Relaxed structures from a DFT study of these cases:
- Ge on Ga's site with added H near the interface of amorphous HfO2 on amorphous InGaZnO4
- Ge on Ga's site near the interface of amorphous HfO2 on amorphous InGaZnO4

They can include metastable forms and reference structures, such as a clean host or a free molecule. Learned potentials proposed many of the starting structures, and made any amorphous part.

A periodic cell (Ga19GeHHf40In20O160Zn20, charge +1, net moment 1 μB), relaxed in r2SCAN:
261
Lattice="11 0 0 0 11 0 0 0 26.3517" pbc="T T T"
O 7.876 1.053 0.063
O 6.054 8.412 0.105
In 1.725 9.329 0.23
O 4.39 5.714 0.435
O 5.185 0.099 0.472
Ga 0.886 4.347 0.717
O 3.438 8.278 0.666
In 9.54 2.171 0.878
O 10.4 5.616 0.897
Zn 5.232 2.035 0.985
O 0.211 7.979 1.123
O 7.635 9.784 1.537
Zn 6.984 7.515 1.586
O 7.193 5.445 1.667
In 4.845 9.574 1.818
In 1.892 1.054 1.9
In 9.701 9.564 1.856
O 0.747 10.308 1.855
O 0.762 2.853 1.988
O 1.852 5.37 2.001
Zn 7.263 0.606 2.062
O 3.664 2.17 2.205
Ga 9.004 5.525 2.229
In 3.636 6.616 2.184
O 8.784 7.463 2.321
O 6.604 2.435 2.37
Ga 0.653 6.779 2.472
O 9.23 3.681 2.636
O 9.244 0.892 2.654
Zn 6.167 4.238 2.824
O 5.358 7.752 2.783
O 3.208 10.456 2.837
Zn 2.96 3.793 2.907
O 1.99 7.832 3.14
O 5.854 10.864 3.412
O 4.522 4.907 3.483
Ga 1.623 9.624 3.574
Zn 4.241 0.95 3.707
O 10.467 5.942 3.652
Zn 8.133 2.473 3.816
In 0.108 3.857 3.785
O 10.32 9.305 3.932
O 1.225 0.625 4.098
O 7.665 5.978 4.537
In 9.115 7.61 4.519
In 10.187 0.394 4.578
O 2.002 3.993 4.603
In 5.786 7.151 4.736
Ga 6.831 10.367 4.858
O 3.675 6.821 4.995
O 7.27 8.635 5.018
O 6.815 3.237 5.082
O 8.169 0.658 5.238
O 10.207 2.646 5.195
O 3.748 1.723 5.404
O 2.053 9.437 5.451
In 3.647 4.802 5.573
Ga 7.273 4.805 5.898
Zn 5.439 2.168 6.049
In 2.015 0.638 6.08
Ga 2.994 8.021 6.151
O 5.64 5.585 6.34
O 5.98 0.083 6.364
O 9.914 7.533 6.481
O 10.948 10.756 6.496
Zn 0.385 8.814 6.744
O 4.735 8.483 6.77
Ga 10.64 3.071 6.932
Ga 7.739 1.007 7.063
O 0.083 4.778 7.435
O 8.334 4.918 7.414
O 1.821 7.459 7.443
Ga 4.858 10.16 7.487
O 1 1.936 7.607
O 3.275 4.484 7.612
Ga 9.773 6.107 7.584
O 6.453 2.255 7.717
Zn 5.541 6.957 7.726
O 3.126 10.747 7.723
O 9.186 2.192 7.759
Zn 1.744 5.627 8.1
O 8.421 10.641 8.105
In 10.39 0.409 8.421
O 7.162 7.293 8.715
O 0.583 9.555 8.847
In 7.796 3.47 8.924
O 5.67 10.427 9.121
Zn 2.014 2.305 9.158
Ga 2.345 10.025 9.25
Ga 4.194 4.539 9.28
O 4.487 6.476 9.279
O 10.256 6.674 9.336
In 7.567 9.201 9.255
Zn 5.503 1.44 9.387
O 3.939 2.658 9.593
O 6.076 4.485 9.982
O 2.404 5.384 10.127
Ga 10.892 8.334 10.065
O 3.645 8.955 10.055
O 2.172 0.469 10.32
O 7.131 1.964 10.307
O 10.122 0.955 10.38
O 8.944 3.985 10.638
In 6.323 6.569 10.557
Ga 3.143 7.117 10.566
O 9.256 9.03 10.589
Ga 9.607 5.699 10.785
O 1.353 2.78 10.938
O 1.414 7.915 11.055
O 6.391 8.836 11.07
Ge 4.901 9.824 11.062
O 5.031 0.586 11.341
In 8.357 0.69 11.353
Zn 0.641 0.574 11.556
In 3.347 1.874 11.583
O 8.172 6.492 11.603
Zn 6.858 3.396 11.715
Ga 1.699 4.427 11.662
O 10.987 5.22 11.899
O 4.558 6.757 11.895
O 3.494 3.93 12.165
In 9.915 3.244 12.482
O 0.231 9.906 12.532
In 8.671 8.458 12.588
O 4.265 9.424 12.696
H 5.801 0.721 12.818
O 8.006 2.194 12.876
Ga 4.481 5.227 12.905
Ga 1.069 8.315 12.963
O 8.127 10.494 12.979
O 6.214 4.557 13.135
O 10.811 1.527 13.16
O 2.676 1.004 13.329
O 2.025 6.67 13.429
O 10.415 7.468 13.378
Zn 5.531 8.228 13.476
O 1.143 3.887 13.581
Zn 7.773 5.815 13.747
O 7.247 7.654 13.827
Zn 10.247 10.727 13.935
O 9.386 4.622 13.992
Hf 0.229 5.711 14.153
Zn 3.304 10.308 14.152
Hf 1.429 2.088 14.487
Hf 7.368 0.98 14.589
O 4.277 5.532 14.726
O 1.883 8.866 14.684
O 5.635 2.282 15.085
Hf 2.994 7.138 15.263
O 4.7 8.259 15.263
Hf 5.683 4.25 15.424
O 8.927 10.893 15.357
O 0.646 0.308 15.489
O 8.389 2.376 15.703
O 7.348 5.232 15.689
O 6.071 10.841 15.722
O 2.861 2.619 15.848
O 1.648 5.663 15.82
O 0.059 2.785 15.907
O 10.197 6.017 15.919
O 3.334 10.742 16.046
Hf 9.187 4.26 16.205
Hf 4.521 1.268 16.532
Hf 9.958 1.155 16.55
Hf 1.304 9.75 16.713
Hf 5.838 9.044 16.765
O 7.516 8.061 16.915
O 2.4 7.873 17.11
O 10.808 8.268 17.117
O 5.377 4.287 17.342
Hf 1.765 3.357 17.491
Hf 0.598 6.42 17.45
O 10.888 4.338 17.643
O 10.482 10.616 17.798
O 5.078 7.405 17.866
O 5.853 1.475 18.034
O 8.306 4.618 17.965
Hf 6.753 6.113 18.144
Hf 9.042 8.763 18.128
O 9.329 1.991 18.284
O 3.471 2.282 18.262
O 2.244 10.278 18.342
O 2.115 5.152 18.547
O 5.104 9.924 18.506
O 7.964 10.414 18.543
O 1.026 1.997 18.676
Hf 3.546 8.504 19.003
Hf 5.219 3.218 19.156
O 8.122 7.191 19.189
Hf 9.834 3.784 19.305
O 10.59 6.13 19.311
Hf 9.677 0.428 19.631
Hf 6.317 0.256 19.743
Hf 2.561 0.849 19.686
O 5.845 5.3 19.693
O 1.665 7.775 19.667
O 9.985 8.95 19.959
O 6.846 2.503 20.161
O 4.562 1.277 20.369
Hf 1.391 5.771 20.374
O 8.64 4.783 20.541
O 0.518 0.173 20.607
O 4.271 7.598 20.638
O 3.001 9.927 20.601
O 0.43 4.041 20.723
O 9.695 2.207 20.752
O 4.164 3.834 20.786
O 8.116 0.171 20.911
Hf 9.263 6.695 20.909
Hf 0.796 9.127 21.03
O 2.273 2 21.385
O 5.988 9.928 21.433
Hf 4.682 5.725 21.582
Hf 7.536 3.542 21.733
O 0.169 7.03 21.741
O 7.906 7.833 21.849
Hf 0.383 2.24 21.869
O 2.558 5.941 21.982
Hf 4.186 9.229 22.245
Hf 4.128 2.337 22.319
O 6.521 5.208 22.279
Hf 7.903 9.783 22.386
O 2.084 8.693 22.593
O 10.075 9.556 22.562
O 4.031 0.226 22.834
O 6.163 2.42 22.874
O 8.968 5.657 22.863
O 5.092 7.392 23.08
O 4.157 4.292 23.207
O 8.715 2.903 23.252
O 0.612 0.818 23.448
Hf 1.538 6.968 23.448
O 0.411 3.401 23.516
Hf 7.257 6.729 23.553
O 8.516 0.124 24.009
O 7.262 8.765 24.112
O 3.265 2.122 24.293
Hf 9.701 4.422 24.337
Hf 10.401 10.422 24.364
O 3.962 9.268 24.503
O 6.121 0.306 24.567
Hf 7.314 1.992 24.573
O 0.102 6.025 24.598
O 2.957 6.343 24.701
Hf 4.125 0.242 24.863
O 5.896 5.845 24.876
O 0.615 8.633 24.88
Hf 1.206 2.069 24.998
Hf 4.011 4.351 25.173
O 8.491 6.348 25.269
Hf 4.585 7.424 25.305
O 8.254 3.596 25.614
O 5.578 3.069 25.723
Hf 7.275 10.025 25.786
O 10.793 0.815 25.917
O 10.755 3.356 25.923
Hf 10.161 7.277 25.862
O 9.304 9.256 25.904
O 2.272 3.69 26.013
O 2.382 0.391 26.114
Zn 6.882 4.846 26.214

A periodic cell (Ga19GeHHf40In20O160Zn20, charge +1, net moment 1 μB), relaxed in r2SCAN:
261
Lattice="11 0 0 0 11 0 0 0 26.3517" pbc="T T T"
O 7.873 1.04 0.054
O 6.05 8.399 0.096
In 1.716 9.317 0.235
O 4.384 5.697 0.417
O 5.173 0.089 0.469
Ga 0.873 4.334 0.712
O 3.434 8.267 0.651
In 9.529 2.162 0.877
O 10.383 5.598 0.878
Zn 5.218 2.028 0.984
O 0.209 7.959 1.123
O 7.62 9.781 1.533
Zn 6.967 7.489 1.575
O 7.174 5.426 1.675
In 4.838 9.566 1.817
In 1.875 1.046 1.899
In 9.687 9.545 1.855
O 0.731 10.295 1.852
O 0.742 2.839 1.977
O 1.84 5.358 1.995
Zn 7.246 0.591 2.079
O 3.649 2.167 2.202
Ga 8.992 5.517 2.217
In 3.627 6.603 2.157
O 8.768 7.456 2.307
O 6.594 2.421 2.351
Ga 0.652 6.772 2.483
O 9.225 3.674 2.615
O 9.227 0.888 2.66
O 5.342 7.741 2.767
O 3.191 10.447 2.823
Zn 2.963 3.79 2.92
Zn 6.173 4.216 2.881
O 1.995 7.822 3.142
O 5.836 10.845 3.438
O 4.512 4.933 3.49
O 10.452 5.937 3.643
Ga 1.616 9.614 3.576
Zn 4.222 0.936 3.699
Zn 8.146 2.459 3.8
In 0.097 3.849 3.776
O 10.301 9.291 3.931
O 1.2 0.615 4.09
O 7.652 5.969 4.522
In 9.091 7.604 4.518
In 10.162 0.376 4.582
O 1.987 3.991 4.605
In 5.769 7.118 4.711
Ga 6.789 10.349 4.904
O 6.793 3.262 5.009
O 7.234 8.616 5.038
O 3.671 6.845 5.056
O 8.139 0.644 5.247
O 10.171 2.646 5.183
O 3.736 1.706 5.396
O 2.037 9.444 5.457
In 3.624 4.814 5.588
Ga 7.265 4.798 5.89
Zn 5.433 2.192 5.989
In 1.986 0.646 6.071
Ga 2.989 8.054 6.203
O 5.973 0.082 6.438
O 5.634 5.573 6.35
O 9.889 7.55 6.484
O 10.912 10.762 6.512
Zn 0.358 8.83 6.744
Ga 10.614 3.094 6.913
O 4.706 8.525 6.865
Ga 7.732 1.026 7.06
O 0.07 4.795 7.43
O 8.339 4.912 7.393
O 1.791 7.498 7.479
O 0.972 1.952 7.592
O 3.235 4.476 7.631
Ga 9.754 6.123 7.587
Ga 4.813 10.204 7.558
O 6.463 2.33 7.652
Zn 5.568 6.974 7.71
O 3.076 10.79 7.737
O 9.176 2.205 7.765
Zn 1.718 5.657 8.099
O 8.375 10.688 8.167
In 10.369 0.444 8.445
O 7.206 7.265 8.697
In 7.806 3.499 8.926
O 0.545 9.589 8.888
Zn 2.005 2.412 9.091
Zn 5.494 1.584 9.246
Ga 4.191 4.58 9.271
O 4.501 6.502 9.273
O 10.242 6.678 9.348
In 7.659 9.15 9.264
Ga 2.309 10.05 9.257
O 5.514 10.587 9.262
O 3.924 2.673 9.586
O 6.062 4.494 9.966
O 3.618 8.959 10.03
O 2.403 5.417 10.114
Ga 10.9 8.323 10.086
O 7.071 1.983 10.294
O 2.188 0.464 10.379
O 10.061 0.992 10.422
In 6.336 6.562 10.548
Ga 3.152 7.135 10.555
O 8.919 3.992 10.669
O 9.279 9.029 10.657
Ga 9.597 5.707 10.806
O 1.341 2.828 10.885
O 6.388 8.819 10.993
Ge 4.921 9.829 10.962
O 1.421 7.912 11.075
In 8.258 0.635 11.331
Zn 0.598 0.551 11.527
In 3.287 1.93 11.539
O 5.106 0.619 11.602
Ga 1.694 4.467 11.642
O 8.169 6.505 11.631
Zn 6.851 3.387 11.712
O 10.983 5.227 11.908
O 4.565 6.785 11.901
O 3.5 3.967 12.12
In 9.909 3.192 12.453
O 0.241 9.896 12.544
H 5.027 0.425 12.552
O 4.319 9.481 12.649
In 8.681 8.488 12.659
O 7.991 2.149 12.879
Ga 4.488 5.242 12.892
Ga 1.074 8.294 12.966
O 7.929 10.491 13.008
O 6.213 4.55 13.122
O 10.899 1.535 13.172
O 2.815 1.033 13.35
O 2.034 6.66 13.438
O 10.425 7.465 13.413
Zn 5.535 8.22 13.426
O 1.206 3.901 13.56
Zn 7.784 5.8 13.716
O 7.241 7.639 13.846
O 9.409 4.583 13.982
Zn 10.432 10.735 14.01
Hf 0.234 5.688 14.149
Zn 3.295 10.265 14.168
Hf 1.523 2.126 14.466
Hf 7.494 0.946 14.625
O 4.284 5.514 14.719
O 1.895 8.861 14.684
O 5.715 2.242 15.031
O 4.69 8.258 15.212
Hf 3.004 7.108 15.262
Hf 5.686 4.214 15.395
O 9.071 10.889 15.354
O 0.765 0.316 15.51
O 8.505 2.348 15.718
O 7.355 5.193 15.656
O 6.152 10.819 15.699
O 2.961 2.649 15.829
O 1.655 5.631 15.824
O 0.183 2.791 15.907
O 10.204 6.008 15.913
O 3.432 10.712 16.057
Hf 9.189 4.267 16.2
Hf 4.574 1.266 16.509
Hf 10.08 1.178 16.585
Hf 5.827 9.03 16.731
Hf 1.313 9.713 16.732
O 7.51 8.059 16.907
O 2.401 7.85 17.103
O 10.812 8.247 17.117
O 5.399 4.24 17.317
Hf 1.797 3.353 17.467
Hf 0.603 6.397 17.451
O 10.888 4.316 17.642
O 5.067 7.375 17.824
O 10.519 10.594 17.8
O 5.877 1.448 18.025
O 8.302 4.611 17.953
Hf 6.747 6.1 18.136
Hf 9.041 8.745 18.124
O 9.353 1.97 18.292
O 3.491 2.267 18.251
O 2.276 10.247 18.334
O 2.118 5.142 18.542
O 5.137 9.883 18.503
O 7.989 10.404 18.545
O 1.047 1.946 18.596
Hf 3.56 8.48 18.998
Hf 5.233 3.196 19.15
O 8.117 7.178 19.18
Hf 9.835 3.771 19.305
O 10.588 6.115 19.306
Hf 9.679 0.403 19.637
Hf 6.326 0.228 19.741
Hf 2.574 0.831 19.668
O 5.839 5.285 19.674
O 1.67 7.76 19.659
O 9.988 8.936 19.953
O 6.859 2.49 20.155
O 4.574 1.256 20.355
Hf 1.391 5.758 20.372
O 8.636 4.768 20.53
O 0.531 0.156 20.59
O 4.279 7.574 20.628
O 3.014 9.91 20.592
O 0.44 4.016 20.699
O 9.705 2.188 20.755
O 4.175 3.814 20.777
O 8.117 0.156 20.914
Hf 9.261 6.678 20.906
Hf 0.801 9.112 21.024
O 2.279 1.986 21.359
O 5.991 9.909 21.43
Hf 4.68 5.705 21.58
Hf 7.54 3.526 21.735
O 0.168 7.012 21.733
O 7.909 7.817 21.844
Hf 0.392 2.223 21.868
O 2.556 5.926 21.977
Hf 4.188 9.217 22.243
Hf 4.13 2.32 22.312
O 6.52 5.192 22.268
Hf 7.906 9.765 22.388
O 2.085 8.678 22.584
O 10.078 9.543 22.554
O 4.032 0.214 22.827
O 8.966 5.635 22.849
O 6.162 2.405 22.865
O 5.089 7.375 23.072
O 4.154 4.276 23.196
O 8.712 2.887 23.257
O 0.614 0.801 23.44
Hf 1.534 6.956 23.446
O 0.409 3.388 23.506
Hf 7.257 6.712 23.55
O 8.514 0.103 24.005
O 7.259 8.748 24.107
O 3.259 2.109 24.283
Hf 9.691 4.412 24.342
Hf 10.399 10.408 24.364
O 3.964 9.255 24.49
O 6.116 0.293 24.564
Hf 7.307 1.981 24.576
O 0.1 6.011 24.59
O 2.956 6.327 24.689
Hf 4.119 0.229 24.86
O 5.898 5.831 24.869
O 0.613 8.619 24.876
Hf 1.199 2.056 24.994
Hf 3.997 4.336 25.163
O 8.494 6.333 25.251
Hf 4.586 7.411 25.293
O 8.24 3.59 25.613
O 5.567 3.055 25.713
Hf 7.271 10.014 25.784
O 10.787 0.801 25.908
O 10.746 3.339 25.912
Hf 10.159 7.262 25.86
O 9.3 9.241 25.903
O 2.26 3.679 26.005
O 2.375 0.379 26.107
Zn 6.849 4.815 26.229

A periodic cell (Ga19GeHHf40In20O160Zn20, charge +2), relaxed in r2SCAN:
261
Lattice="11 0 0 0 11 0 0 0 26.3517" pbc="T T T"
O 7.868 1.048 0.062
O 6.046 8.417 0.105
In 1.714 9.333 0.232
O 4.385 5.715 0.437
O 5.174 0.103 0.47
Ga 0.886 4.351 0.715
O 3.429 8.282 0.663
In 9.53 2.181 0.87
O 10.398 5.623 0.899
Zn 5.217 2.036 0.98
O 0.204 7.984 1.122
O 7.632 9.784 1.539
Zn 6.982 7.535 1.59
O 7.193 5.466 1.653
In 4.831 9.581 1.816
In 1.885 1.06 1.897
In 9.696 9.563 1.859
O 0.735 10.316 1.858
O 0.758 2.859 1.987
O 1.846 5.374 2.005
Zn 7.252 0.611 2.053
O 3.658 2.175 2.208
Ga 9 5.535 2.231
In 3.624 6.626 2.178
O 8.781 7.471 2.331
O 6.59 2.447 2.363
Ga 0.645 6.785 2.474
O 9.226 3.694 2.627
O 9.225 0.914 2.659
Zn 6.138 4.255 2.758
O 5.348 7.759 2.78
O 3.197 10.462 2.838
Zn 2.95 3.801 2.901
O 1.98 7.84 3.144
O 5.848 10.871 3.407
O 4.52 4.915 3.479
Ga 1.611 9.633 3.574
Zn 4.23 0.954 3.707
O 10.463 5.95 3.66
Zn 8.12 2.489 3.791
In 0.102 3.863 3.78
O 10.313 9.313 3.942
O 1.216 0.632 4.101
O 7.66 5.973 4.534
In 9.107 7.614 4.524
In 10.179 0.407 4.576
O 1.997 3.984 4.607
In 5.777 7.134 4.721
Ga 6.832 10.359 4.842
O 3.661 6.817 4.995
O 7.253 8.625 5.027
O 6.837 3.205 5.11
O 8.171 0.635 5.247
O 10.197 2.659 5.194
O 3.741 1.713 5.418
O 2.047 9.45 5.455
In 3.64 4.798 5.566
Ga 7.268 4.795 5.887
Zn 5.442 2.162 6.032
In 1.999 0.649 6.084
Ga 2.972 8.019 6.14
O 5.631 5.569 6.335
O 5.978 0.078 6.352
O 9.888 7.555 6.501
O 10.945 10.774 6.511
Zn 0.366 8.836 6.739
O 4.713 8.466 6.776
Ga 10.618 3.094 6.924
Ga 7.737 1.004 7.055
O 8.331 4.906 7.405
Ga 4.838 10.156 7.435
O 0.062 4.796 7.456
O 1.804 7.497 7.459
O 0.978 1.959 7.609
O 3.264 4.553 7.617
Ga 9.743 6.12 7.592
O 6.438 2.236 7.724
Zn 5.524 6.939 7.716
O 3.125 10.753 7.745
O 9.174 2.199 7.759
Zn 1.718 5.661 8.082
O 8.425 10.658 8.125
In 10.386 0.445 8.437
O 7.184 7.232 8.672
In 7.788 3.473 8.915
O 0.559 9.575 8.871
O 5.698 10.361 9.067
Zn 1.972 2.362 9.155
In 7.649 9.124 9.179
Ga 4.169 4.57 9.283
O 4.489 6.536 9.324
O 10.225 6.699 9.348
Ga 2.319 10.05 9.26
Zn 5.481 1.507 9.366
O 3.889 2.695 9.57
O 6.046 4.499 9.956
O 2.409 5.413 10.145
Ga 10.874 8.346 10.076
O 3.592 9.016 10.189
O 2.102 0.503 10.306
O 7.122 1.985 10.312
O 10.063 0.986 10.409
In 6.336 6.559 10.54
Ga 3.131 7.138 10.585
O 9.245 9.058 10.619
O 8.909 4.005 10.652
Ga 9.594 5.713 10.8
Ge 5.029 9.893 10.81
O 1.313 2.807 10.945
O 6.414 8.8 10.993
O 1.395 7.916 11.065
O 4.993 0.611 11.181
In 8.297 0.655 11.359
Zn 0.594 0.578 11.547
In 3.327 1.856 11.548
O 8.161 6.517 11.609
Zn 6.871 3.392 11.713
Ga 1.699 4.445 11.665
O 10.976 5.221 11.9
O 4.547 6.825 11.971
O 3.503 3.921 12.133
In 9.924 3.211 12.436
O 0.185 9.895 12.522
In 8.631 8.506 12.622
O 4.618 9.682 12.784
O 8.005 2.165 12.89
Ga 4.479 5.21 12.888
Ga 1.02 8.291 12.957
O 7.816 10.496 12.971
O 6.216 4.567 13.1
H 5.276 10.339 13.073
O 10.863 1.537 13.179
O 2.722 0.979 13.33
O 2.002 6.667 13.426
O 10.378 7.463 13.385
Zn 5.502 8.017 13.459
O 1.192 3.914 13.568
Zn 7.804 5.79 13.725
O 7.264 7.622 13.857
O 9.402 4.577 13.977
Zn 10.441 10.729 14.025
Hf 0.205 5.695 14.149
Zn 3.194 10.309 14.239
Hf 1.496 2.137 14.469
Hf 7.463 0.973 14.62
O 1.879 8.868 14.646
O 4.269 5.518 14.708
O 5.697 2.259 15.041
O 4.66 8.243 15.2
Hf 2.968 7.102 15.259
O 9.043 10.901 15.321
Hf 5.671 4.226 15.411
O 0.749 0.307 15.511
O 8.472 2.355 15.731
O 7.344 5.194 15.652
O 6.116 10.821 15.667
O 2.939 2.637 15.823
O 1.629 5.631 15.816
O 0.159 2.784 15.907
O 10.18 6.013 15.91
O 3.42 10.7 16.111
Hf 9.17 4.269 16.213
Hf 4.561 1.273 16.523
Hf 10.048 1.178 16.58
Hf 5.791 9.04 16.731
Hf 1.275 9.715 16.766
O 7.475 8.076 16.917
O 2.365 7.859 17.088
O 10.781 8.246 17.126
O 5.379 4.257 17.325
Hf 1.782 3.353 17.474
Hf 0.579 6.397 17.457
O 10.871 4.32 17.637
O 5.037 7.385 17.822
O 10.5 10.6 17.794
O 5.869 1.459 18.022
O 8.283 4.626 17.959
Hf 9.014 8.752 18.136
O 3.48 2.273 18.25
Hf 6.729 6.115 18.15
O 9.346 1.981 18.29
O 2.233 10.245 18.361
O 2.1 5.146 18.538
O 5.121 9.896 18.502
O 7.977 10.422 18.548
O 1.037 1.956 18.61
Hf 3.546 8.487 19.013
Hf 5.22 3.205 19.159
O 8.102 7.188 19.189
Hf 9.826 3.782 19.314
O 10.576 6.115 19.31
Hf 9.669 0.414 19.642
Hf 6.318 0.238 19.749
Hf 2.567 0.839 19.68
O 5.826 5.294 19.684
O 1.66 7.763 19.661
O 9.977 8.95 19.954
O 6.848 2.496 20.155
O 4.566 1.269 20.355
Hf 1.384 5.765 20.377
O 8.627 4.777 20.539
O 0.519 0.167 20.6
O 4.271 7.583 20.633
O 3.013 9.92 20.598
O 0.431 4.023 20.703
O 9.694 2.198 20.756
O 4.165 3.824 20.785
O 8.111 0.168 20.918
Hf 9.254 6.686 20.916
Hf 0.789 9.121 21.03
O 2.272 1.993 21.365
O 5.986 9.919 21.43
Hf 4.672 5.714 21.592
Hf 7.527 3.531 21.736
O 0.163 7.021 21.734
O 7.9 7.829 21.847
Hf 0.383 2.226 21.87
O 2.549 5.932 21.982
Hf 4.183 9.227 22.249
Hf 4.122 2.331 22.321
O 6.516 5.201 22.274
Hf 7.901 9.777 22.393
O 2.08 8.687 22.584
O 10.073 9.553 22.557
O 4.03 0.222 22.83
O 6.154 2.412 22.868
O 8.966 5.656 22.858
O 5.086 7.387 23.077
O 4.152 4.287 23.207
O 8.701 2.902 23.259
O 0.613 0.813 23.445
O 0.404 3.397 23.508
Hf 7.25 6.725 23.549
Hf 1.534 6.966 23.453
O 8.512 0.114 24.01
O 7.257 8.756 24.112
O 3.255 2.115 24.286
Hf 9.699 4.417 24.337
Hf 10.398 10.421 24.365
O 3.954 9.265 24.499
O 6.116 0.298 24.565
Hf 7.297 1.991 24.581
O 0.097 6.022 24.595
O 2.955 6.342 24.7
Hf 4.118 0.239 24.862
O 5.888 5.842 24.872
O 0.611 8.63 24.878
Hf 1.203 2.07 24.997
Hf 4.012 4.352 25.176
O 8.486 6.336 25.266
Hf 4.58 7.426 25.306
O 8.259 3.587 25.627
O 5.576 3.06 25.712
Hf 7.273 10.022 25.784
O 10.785 0.819 25.912
O 10.758 3.362 25.919
Hf 10.156 7.275 25.861
O 9.299 9.251 25.903
O 2.275 3.687 26.015
O 2.375 0.392 26.114
Zn 6.909 4.868 26.197
